First-principles data

compound & case & method & remark & oxygen-17 quadrupolar coupling C_Q [MHz] & η$_Q$ \\
\hline
amorphous InGaZnO4 (cooled at 270 K/ps) & O atom (neighbours Ga at 1.85 Å (which has 4 O), Ga at 1.85 Å (4 O), In at 2.26 Å (5 O); 2.37 Å from the defect) at an O vacancy (charge +2; the missing O was bonded to 2 Ga and 1 Zn; nearest metals Ga at 2.1 Å, Ga at 2.7 Å, Zn at 2.7 Å, Ga at 3.4 Å and Zn at 3.9 Å) & LAK on r2SCAN geometries & such values missed their lab check; a learned potential made the glass & 5.29 & 0.40 \\